{"formula": "adsorbate-free Cu (111) facet", "case": "surface Cu atom (bonded to 9 Cu, and to N of the adsorbate; 0.3 Å above the adsorbate-free surface's top heavy atom; one of 2 alike) beside intact adsorbed Zr(NMe2)4, coverage = 0.67/nm2", "xc": "RPBE ΔSCF on r²SCAN+rVV10 geometries", "remark": "its lab check passed, but had no case like this", "binding energy of the Cu 2p3/2 photoemission line (zero at the Fermi level, calibrated using one measured line) [eV]": 932.60, "Cu 2p3/2 binding energy shift relative to the substrate peak [eV]": -0.21}